formula	space group	functional	result
V₁₄FeRu	P4/mmm	r2SCAN with spin–orbit coupling	local orbital moment on Fe for spin quantisation along the c axis 0.027 μB; local orbital moment on Ru for spin quantisation along the c axis 0.003 μB; orbital magnetic moment of iron with spins along the a axis 0.027 μB; orbital magnetic moment of ruthenium with spins along the a axis 0.003 μB
Ni₉Pt₂Cu	P4/mmm	r2SCAN with spin–orbit coupling	local orbital moment on Pt for spin quantisation along the c axis 0.115 μB; orbital magnetic moment of platinum with spins along the a axis 0.118 μB
Y₆MnSn₂	P-62m	r2SCAN with spin–orbit coupling	local orbital moment on Mn for spin quantisation along the c axis 0.001 μB; local orbital moment on Sn for spin quantisation along the c axis 0.001 μB; orbital magnetic moment of manganese with spins along the a axis -0.002 μB; orbital magnetic moment of tin with spins along the a axis 0.003 μB
FeBe₅	F-43m	r2SCAN with spin–orbit coupling	local orbital moment on Fe for spin quantisation along the c axis 0.062 μB; orbital magnetic moment of iron with spins along the a axis 0.070 μB
Mn2VSe4	C2/m	r2SCAN with spin–orbit coupling	orbital magnetic moment of manganese with spins along [0.31 0 1] 0.019 μB; orbital magnetic moment of vanadium with spins along [0.31 0 1] -0.020 μB; μ_orb of Mn (spins ∥ b) 0.017 μB
MoFeAl₂	P4/mmm	r2SCAN with spin–orbit coupling	local orbital moment on Fe for spin quantisation along the c axis 0.047 μB; orbital magnetic moment of molybdenum with spins along the a axis -0.006 μB; orbital magnetic moment of iron with spins along the a axis 0.046 μB
FePdAgAu	P4mm	r2SCAN with spin–orbit coupling	local orbital moment on Fe for spin quantisation along the c axis 0.053 μB; local orbital moment on Pd for spin quantisation along the c axis 0.027 μB; orbital magnetic moment of iron with spins along the a axis 0.025 μB; orbital magnetic moment of palladium with spins along the a axis 0.035 μB
Ti3VS4	P2/m	r2SCAN with spin–orbit coupling	orbital magnetic moment of vanadium with spins along [0.03 0 1] -0.019 μB; μ_orb of V (spins ∥ b) -0.017 μB
SrCr(PO4)2	C2/m	r2SCAN with spin–orbit coupling	orbital magnetic moment of chromium with spins along [1 0 0.85] -0.048 μB; orbital magnetic moment of chromium with spins along [−0.72 0 1] -0.030 μB
MoCrAl	I4mm	r2SCAN with spin–orbit coupling	local orbital moment on Mo for spin quantisation along the c axis 0.002 μB; orbital magnetic moment of molybdenum with spins along the a axis 0.005 μB; orbital magnetic moment of chromium with spins along the a axis -0.003 μB
VWCoIr	Pmmm	r2SCAN with spin–orbit coupling	orbital magnetic moment of cobalt with spins along the a axis 0.053 μB; orbital magnetic moment of iridium with spins along the a axis 0.034 μB; local orbital moment on Ir for spin quantisation along the c axis 0.024 μB
MoAt3	P63/mcm	r2SCAN with spin–orbit coupling	Mo orbital moment for magnetization along [210] 0.170 μB
V₂CoNi₅	Pbam	r2SCAN with spin–orbit coupling	orbital magnetic moment of cobalt with spins along the a axis 0.046 μB; μ_orb of Co (spins ∥ b) 0.047 μB
MgMn₆Si₆	P6/mmm	r2SCAN with spin–orbit coupling	local orbital moment on Mn for spin quantisation along the c axis 0.022 μB; orbital magnetic moment of manganese with spins along the a axis 0.016 μB
Fe₂Ni₃	Fdd2	r2SCAN with spin–orbit coupling	orbital magnetic moment of iron with spins along the a axis 0.058 μB; μ_orb of Fe (spins ∥ b) 0.053 μB
LaY₂Co₂	C2/c	r2SCAN with spin–orbit coupling	orbital magnetic moment of yttrium with spins along [−0.29 0 1] -0.003 μB; orbital magnetic moment of cobalt with spins along [−0.29 0 1] 0.051 μB; μ_orb of Y (spins ∥ b) 0.005 μB; μ_orb of Co (spins ∥ b) 0.049 μB
Hf₂MoCo	Fm-3m	r2SCAN with spin–orbit coupling	Hf orbital moment for magnetization along [1 1 −1] -0.011 μB; Hf orbital moment for magnetization along [1 −1 0] -0.005 μB
CoPt9Al2	P4/mmm	r2SCAN with spin–orbit coupling	local orbital moment on Co for spin quantisation along the c axis 0.056 μB; Co orbital moment for magnetization along [110] 0.055 μB
MnNbS₄	P2/m	r2SCAN with spin–orbit coupling	orbital magnetic moment of niobium with spins along [1 0 0.64] -0.007 μB
FeNi₅Al₂	Pbam	r2SCAN with spin–orbit coupling	μ_orb of Fe (spins ∥ b) 0.054 μB; local orbital moment on Fe for spin quantisation along the c axis 0.045 μB
CrRhBr6	C2	r2SCAN with spin–orbit coupling	orbital magnetic moment of chromium with spins along [0.30 0 1] 0.015 μB; orbital magnetic moment of rhodium with spins along [0.30 0 1] 0.003 μB
NaYMnBr6	P-31c	r2SCAN with spin–orbit coupling	local orbital moment on Mn for spin quantisation along the c axis 0.012 μB; Mn orbital moment for magnetization along [1 −1 0] 0.012 μB
VCrMn	I4mm	r2SCAN with spin–orbit coupling	local orbital moment on Cr for spin quantisation along the c axis -0.011 μB; local orbital moment on Mn for spin quantisation along the c axis 0.010 μB; orbital magnetic moment of chromium with spins along the a axis -0.012 μB; orbital magnetic moment of manganese with spins along the a axis 0.008 μB
Ti₂Co₃Zn₂	R-3m	r2SCAN with spin–orbit coupling	local orbital moment on Ti for spin quantisation along the c axis -0.012 μB
CaHfIrO₆	P-31c	r2SCAN with spin–orbit coupling	orbital magnetic moment of iridium with spins along [0.16 0 1] -0.029 μB; orbital magnetic moment of oxygen with spins along [0.16 0 1] 0.011 μB; Ir orbital moment for magnetization along [120] -0.019 μB; O orbital moment for magnetization along [120] 0.012 μB
Cr₂MnFeN	P4/mmm	r2SCAN with spin–orbit coupling	local orbital moment on Cr for spin quantisation along the c axis 0.003 μB; local orbital moment on Mn for spin quantisation along the c axis 0.014 μB; local orbital moment on Fe for spin quantisation along the c axis 0.044 μB; orbital magnetic moment of chromium with spins along the a axis -0.005 μB; orbital magnetic moment of manganese with spins along the a axis 0.010 μB; orbital magnetic moment of iron with spins along the a axis 0.027 μB
CaMnGe₃	P6₃/mmc	r2SCAN with spin–orbit coupling	local orbital moment on Mn for spin quantisation along the c axis 0.016 μB; orbital magnetic moment of manganese with spins along the a axis 0.021 μB
BaCoNiP₂	I-4m2	r2SCAN with spin–orbit coupling	Co orbital moment for magnetization along [1 −1 0] 0.047 μB; Co orbital moment for magnetization along [110] 0.047 μB
Bi₁₂MnO₂₀	C2	r2SCAN with spin–orbit coupling	orbital magnetic moment of manganese with spins along [0.62 0 1] -0.022 μB
FeNi3	I4/mmm	r2SCAN with spin–orbit coupling	local orbital moment on Fe for spin quantisation along the c axis 0.053 μB; orbital magnetic moment of iron with spins along the a axis 0.056 μB
rhombohedral FeF3	R-3c	r2SCAN with spin–orbit coupling	local orbital moment on Fe for spin quantisation along the c axis 0.012 μB; orbital magnetic moment of iron with spins along the a axis 0.012 μB
V₆CrRh	Cmmm	r2SCAN with spin–orbit coupling	orbital magnetic moment of chromium with spins along [−0.94 1 0] -0.003 μB